When ordered Y$_2$Si$_{0.5}$Ge$_{0.5}$S (I$\bar{4}$m2) is calculated with HSE06, the density of states N(E) averaged over approximately E$_F$ ± 0.4 eV is 0.146 states/eV per atom.